First-principles data

LuBiAlTe3 (P-3m1) by optB88-vdW → ρ 6.39 g cm⁻³, E_compound − E_competing phases 52 meV per atom, DOS at the Fermi level 0.01 per eV per atom
tetragonal LiMg2AlS4 (I-4) by r²SCAN → ρ 2.07 g cm⁻³, E_compound − E_competing phases 24 meV per atom, atomisation energy per atom 4.10 eV/atom
monoclinic Nb10C7 (C2/m) by r²SCAN → ρ 7.60 g cm⁻³, E_compound − E_competing phases 48 meV per atom, atomisation energy per atom 7.53 eV/atom, DOS at the Fermi level 0.34 per eV per atom
orthorhombic Cs2Te3 (Cmc21) by r²SCAN → ρ 4.58 g cm⁻³, E_compound − E_competing phases -25 meV per atom, atomisation energy per atom 2.56 eV/atom
AgBiS2 (Pnma) by r²SCAN → ρ 6.26 g cm⁻³, E_compound − E_competing phases 21 meV per atom, atomisation energy per atom 3.06 eV/atom [experiment: AgBiS2 (matildite, P-3m1): density 6.99 g/cm³ (calculated from cell, X-ray)]
hexagonal HfTaCP (P-6m2) by PBEsol → ρ 12.04 g cm⁻³, E_compound − E_competing phases -6 meV per atom, DOS at the Fermi level 0.138 per eV per atom
anti-ThCr2Si2-type La2BiO2 by r²SCAN → ρ 7.29 g cm⁻³, E_compound − E_competing phases -102 meV per atom, atomisation energy per atom 6.09 eV/atom, DOS at the Fermi level 0.15 per eV per atom
orthorhombic bismuth pyrotitanate (Bi2Ti2O7) (P212121) by r²SCAN+rVV10 → ρ 7.37 g cm⁻³, E_compound − E_competing phases 23 meV per atom, atomisation energy per atom 5.65 eV/atom
V4O9 (Pnma) by r²SCAN → ρ 3.85 g cm⁻³, E_compound − E_competing phases 7 meV per atom, atomisation energy per atom 5.96 eV/atom, DOS at the Fermi level 0.11 per eV per atom [experiment: density 3.77 g/cm³ (orthorhombic, X-ray density)]
rhombohedral Li2VF6 (R-3) by r²SCAN+U+rVV10 → ρ 3.02 g cm⁻³, E_compound − E_competing phases 84 meV per atom
cubic MgSc7N8 (Fm-3m) by r²SCAN → ρ 4.15 g cm⁻³, E_compound − E_competing phases 63 meV per atom, atomisation energy per atom 6.20 eV/atom, DOS at the Fermi level 0.21 per eV per atom
BiTaO4 (C2/c) by r²SCAN+rVV10 → ρ 9.17 g cm⁻³, E_compound − E_competing phases 9 meV per atom, atomisation energy per atom 6.18 eV/atom [experiment: BiTaO4 (phase not stated): density 9.149 g/cm³ (from XRD lattice parameters)]
tetragonal Sc4PdAu5 (P4/mmm) by r²SCAN → ρ 11.40 g cm⁻³, E_compound − E_competing phases 14 meV per atom, atomisation energy per atom 4.60 eV/atom, DOS at the Fermi level 0.51 per eV per atom
TlLa2Mo2O8(AsO4) (C2/c) by r²SCAN → ρ 5.92 g cm⁻³, E_compound − E_competing phases 31 meV per atom, atomisation energy per atom 5.70 eV/atom
orthorhombic Nb2V4O9 (Pbcn) by r²SCAN+U → ρ 5.31 g cm⁻³, E_compound − E_competing phases 6 meV per atom
tetragonal Cu2AlGe2Si2BAs8 (P-4) by HSE06 → ρ 4.91 g cm⁻³, E_compound − E_competing phases 73 meV per atom